At the LAK on r2SCAN geometries level, a Zn atom (bonded to 4 O; 3.52 Å from the defect) at an O vacancy holding one H (charge +1; as H on metal; the missing O was bonded to 2 In and 1 Ga; nearest metals In at 1.9 Å, In at 2.1 Å, Ga at 2.8 Å, Zn at 3.3 Å and Ga at 3.4 Å) in In-Ga-Zn oxide (amorphous, 1:3:2 metal atomic ratio) (remark: such values missed their lab check; a learned potential made the glass) shows a ⁶⁷Zn quadrupole coupling constant (C_Q) of 24.0 MHz.
At the HSE06 on r2SCAN geometries level, a Zn atom (bonded to 4 O; 1.86 Å from the defect) at an O vacancy (charge +2; the missing O was bonded to 4 Zn; nearest metals Zn at 1.9 Å, Zn at 2.0 Å, Zn at 2.1 Å, Zn at 2.9 Å and Zn at 3.3 Å) in a-In-Zn-O (cation ratio In:Zn = 1:5) (remark: such values missed their lab check; a learned potential made the glass) shows a ⁶⁷Zn quadrupole coupling constant (C_Q) of 15.0 MHz.
According to DFT-r2SCAN, a Zn atom (bonded to 4 O; 3.88 Å from the defect) at an O vacancy holding one H (charge +1; as H on metal; the missing O was bonded to 4 Zn; nearest metals Zn at 1.8 Å, Zn at 2.1 Å, Zn at 2.7 Å, Zn at 2.8 Å and Ga at 3.5 Å) in amorphous In-Ga-Zn oxide (In:Ga:Zn = 1:3:6) (remark: such values missed their lab check; a learned potential made the glass) has a ⁶⁷Zn quadrupole coupling constant (C_Q) of 17.1 MHz and an EFG tensor asymmetry of 0.64.
At the DFT-r2SCAN level, a Zn atom (bonded to 3 O at 1.88 to 1.98 Å) in In-Ga-Zn oxide (amorphous, 4:1:1 metal atomic ratio) (pristine structure from quench run 7) (remark: such values missed their lab check; a learned potential made the glass) shows a ⁶⁷Zn quadrupole coupling constant (C_Q) of 46.0 MHz and an EFG tensor asymmetry of 0.36.
At the HSE06 on r2SCAN geometries level, a Zn atom (bonded to 3 O; to 4 O without the defect; 1.67 Å from the defect) at an O vacancy (charge 0; the missing O was bonded to 1 In and 2 Zn; nearest metals Zn at 1.4 Å, Zn at 1.7 Å, In at 1.9 Å, Zn at 3.4 Å and Zn at 3.5 Å) in a-In-Zn-O (cation ratio In:Zn = 1:1) (remark: such values missed their lab check; a learned potential made the glass) shows a ⁶⁷Zn quadrupole coupling constant (C_Q) of -6.4 MHz.
At the LAK on r2SCAN geometries level, a Zn atom (bonded to 4 O; 3.55 Å from the defect) at an O vacancy with one H 3.4 Å away (charge -1; as H on metal; the missing O was bonded to 4 Zn; the metals nearest to the vacant site are In at 1.8 Å, Zn at 1.9 Å, Zn at 1.9 Å, Zn at 2.7 Å and Zn at 3.1 Å) in amorphous In-Zn oxide (In:Zn = 1:3) (remark: such values missed their lab check; a learned potential made the glass; it may ionize in a larger cell; metals trap two of the electrons, and in HSE06 such forms are almost never as stable as charge +1) shows a ⁶⁷Zn quadrupole coupling constant (C_Q) of 25.7 MHz.
At the DFT-r2SCAN level, a Zn atom (bonded to 4 O; 3.83 Å from the defect) at an O vacancy holding one H (charge +1; as H on metal; the missing O was bonded to 2 Ga and 1 Zn; nearest metals Ga at 1.8 Å, Zn at 2.0 Å, Ga at 2.8 Å, Ga at 3.5 Å and Ga at 3.6 Å) in a-Ga-Zn-O (cation ratio Ga:Zn = 1:1) (remark: such values missed their lab check; a learned potential made the glass) shows a ⁶⁷Zn quadrupole coupling constant (C_Q) of 15.8 MHz and an EFG tensor asymmetry of 0.22.
According to LAK on r2SCAN geometries, a Zn atom (neighbours O at 1.94, 1.98 and 2.16 Å; H at 1.60 Å; nearest metal Zn at 2.86 Å; 1.6 Å from the defect) at an O vacancy with one H 2.8 Å away (charge -1; as H on metal; the missing O was bonded to 2 Ga and 2 Zn; the metals nearest to the vacant site are Ga at 1.5 Å, Ga at 1.6 Å, Zn at 2.5 Å, Zn at 2.8 Å and Ga at 3.6 Å) in low-density amorphous structure of InGaZnO4 at 5.24 grams per cubic centimetre (remark: such values missed their lab check; a learned potential made the glass; metals trap two of the electrons, and in HSE06 such forms are almost never as stable as charge +1) has a ⁶⁷Zn quadrupole coupling constant (C_Q) of 27.4 MHz and an EFG tensor asymmetry of 0.72.
At the DFT-r2SCAN level, a Zn atom (neighbours O at 1.94, 1.95, 2.02 and 2.05 Å; nearest metal Ga at 2.97 Å; 2.21 Å from the defect) at interstitial H (charge +1; as a hydroxyl; nearest metals Zn at 2.2 Å, Zn at 2.6 Å, Ga at 2.7 Å, Ga at 2.8 Å and In at 2.9 Å) in In-Ga-Zn oxide (amorphous, 1:2:1 metal atomic ratio) (remark: such values missed their lab check; a learned potential made the glass) shows a ⁶⁷Zn quadrupole coupling constant (C_Q) of 18.7 MHz and an EFG tensor asymmetry of 0.67.
According to HSE06 on r2SCAN geometries, a Zn atom (bonded to 4 O; 2.19 Å from the defect) at an O vacancy holding two H (charge +2; as one H on metal and a hydroxyl; the missing O was bonded to 2 In and 2 Zn; nearest metals Zn at 2.2 Å, In at 2.2 Å, Zn at 2.3 Å, In at 2.6 Å and In at 2.9 Å) in a-In-Zn-O (cation ratio In:Zn = 2:1) (remark: such values missed their lab check; a learned potential made the glass; includes a lasting rearrangement of the glass) has a ⁶⁷Zn quadrupole coupling constant (C_Q) of 22.6 MHz.
According to DFT-r2SCAN, a Zn atom (bonded to 5 O; 3.20 Å from the defect) at an O vacancy with one H 2.4 Å away (charge -1; as H on metal; the missing O was bonded to 1 In and 2 Zn; the metals nearest to the vacant site are Zn at 1.5 Å, Zn at 1.6 Å, In at 2.4 Å, Zn at 2.8 Å and Zn at 2.9 Å) in amorphous In-Ga-Zn oxide (In:Ga:Zn = 5:1:6) (remark: such values missed their lab check; a learned potential made the glass; it may ionize in a larger cell; metals trap two of the electrons, and in HSE06 such forms are almost never as stable as charge +1) has a ⁶⁷Zn quadrupole coupling constant (C_Q) of 13.7 MHz and an EFG tensor asymmetry of 0.27.
According to LAK on r2SCAN geometries, a Zn atom (bonded to 4 O; 3.82 Å from the defect) at an O vacancy (charge 0; the missing O was bonded to 3 Ga; nearest metals Ga at 1.4 Å, Ga at 1.6 Å, Ga at 2.0 Å, Zn at 3.4 Å and Ga at 3.5 Å) in amorphous Ga-Zn oxide (Ga:Zn = 2:1) (remark: such values missed their lab check; a learned potential made the glass) has a ⁶⁷Zn quadrupole coupling constant (C_Q) of -32.3 MHz.
At the HSE06 on r2SCAN geometries level, a Zn atom (bonded to 4 O; to 5 O without the defect; 3.99 Å from the defect) at an O vacancy holding two H (charge +2; as one H on metal and a hydroxyl; the missing O was bonded to 1 Ga and 3 Zn; nearest metals Zn at 1.9 Å, Zn at 2.0 Å, Zn at 2.3 Å, Ga at 3.1 Å and Zn at 3.4 Å) in In-Ga-Zn oxide (amorphous, 2:1:3 metal atomic ratio) (remark: such values missed their lab check; a learned potential made the glass) shows a ⁶⁷Zn quadrupole coupling constant (C_Q) of 40.2 MHz.
According to DFT-r2SCAN, a Zn atom (bonded to 4 O at 1.90 to 2.17 Å) in a-Ga-Zn-O (cation ratio Ga:Zn = 1:2) (pristine structure from quench run 5) (remark: such values missed their lab check; a learned potential made the glass) has a ⁶⁷Zn quadrupole coupling constant (C_Q) of -28.2 MHz and an EFG tensor asymmetry of 0.51.
At the HSE06 on r2SCAN geometries level, a Zn atom (bonded to 4 O at 1.91 to 2.04 Å) in a-Ga-Zn-O (cation ratio Ga:Zn = 1:5) (pristine structure from quench run 4) (remark: such values missed their lab check; a learned potential made the glass) shows a ⁶⁷Zn quadrupole coupling constant (C_Q) of 22.7 MHz.
At the HSE06 on r2SCAN geometries level, a Zn atom (neighbours O at 1.94, 1.97 and 2.02 Å; H at 1.68 Å; nearest metal Zn at 2.94 Å; 1.68 Å from the defect) at an O vacancy holding one H (charge +1; as H on metal; the missing O was bonded to 2 In and 2 Zn; nearest metals Zn at 1.9 Å, In at 2.3 Å, Zn at 2.6 Å, In at 2.7 Å and Zn at 3.1 Å) in a-In-Zn-O (cation ratio In:Zn = 1:2) (remark: such values missed their lab check; a learned potential made the glass) shows a ⁶⁷Zn quadrupole coupling constant (C_Q) of -15.6 MHz and an EFG tensor asymmetry of 0.78.